First-principles data

When YLu3S8 (space group P1) (lattice parameters set to YSc3S8 values) is calculated with DFT-PBEsol (remark: without LO-TO splitting), the highest zone-center phonon is 540 cm-1.
We ran DFT-r2SCAN on Ga2AlB3N2As4 (space group Cm) (remark: without LO-TO splitting) and found that its highest zone-center phonon is 917 cm-1.
When YScAg2Ge2 (space group P3m1) is calculated with DFT-r2SCAN (remark: without LO-TO splitting), the highest zone-center phonon is 228 cm-1.
We ran PET-OMAD-S (machine-learned potential) on TaAlSi (space group Fdd2) (remark: without LO-TO splitting) and found that its highest zone-center phonon is 400 cm-1.